Computed values

Within r²SCAN and r²SCAN+rVV10, CsSmS2 (No. 166) is found to have an ion-clamped dielectric constant of 4.68, a lattice contribution to the permittivity ε_latt of 7.48, a RI of 2.16, an optical anisotropy Δn of 0.165, a reflectivity below the band gap of 0.135 and an electronic polarizability α_e of 15.7 Å³ per formula unit.
Within HSE06 hybrid DFT, CsBeF3 (Pnma) is found to have an ion-clamped dielectric constant of 1.94, a RI of 1.39, an optical anisotropy Δn of 0.003, a reflectivity below the band gap of 0.027 and an electronic polarizability α_e of 5.19 Å³ per formula unit.